Q: What does HISS give for a neutral Pb-on-Ni antisite in Na2NiPbO4 in P2/m (32-atom cell)?
A: The calculated widest gap near the Fermi level is 1.423 eV, the calculated gap between filled and empty levels is 1.423 eV, the net spin moment of the cell is 6 μB and the largest spin moment on one atom is 1.770 μB.

Q: What does r2SCAN meta-GGA give for a neutral Fe monovacancy in C15 Fe2La (supercell of 24 atoms)?
A: The density of states within about 0.4 eV of the Fermi level is 0.951 states/eV per atom, the spin polarisation near the Fermi level is -34.38 %, the net spin moment of the cell is 31.47 μB and the largest spin moment on one atom is 2.668 μB.